LDA on r2SCAN+rVV10 geometries run on polar orthorhombic Pca2₁ HfO2 with an O vacancy at the 180° domain wall on (010), with the tetragonal pattern reversed and the polar layers in register, which is locally Pbca, at -2% biaxial strain across the polar axis, charge 0, defect at (0.25, 0.75, 0.25) of the non-polar parent's cell, 3-fold O site, one defect per 52 Å² of wall (remark: not checked against measurements) finished: Eb to the domain wall (positive if attractive) = 0.019 eV, defect energy offset between the two domains, magnitude = 0.001 eV